Computed values

LaScTaNbO8 (I-4, tetragonal) / PBE / mean atomic volume: 12.8 Å3/atom
Ni2P (P31m, trigonal) / LDA / average DOS within approximately ±0.4 eV of the Fermi level: 0.563 states/eV per atom
InGaSe2 (Pm, monoclinic), Zn atom occupying a Ga lattice site (site 3 of 4), on 1 of 8 sublattice sites / PET-MAD-S 1.6+D3(BJ) (machine-learned potential) / substitution energy E_sub: 0.23 eV
TiTaNbC3 (Imm2, orthorhombic) / MACE-MPA-0 (machine-learned potential) / G_H: 209.0 GPa / Young's modulus (Voigt–Reuss–Hill average): 515.6 GPa / Poisson's ratio ν_H in the Hill approximation: 0.233 / longitudinal wave speed c_L in a polycrystal: 8.137 km/s / v_t (polycrystal): 4.798 km/s / θ_D from elastic constants: 713.8 K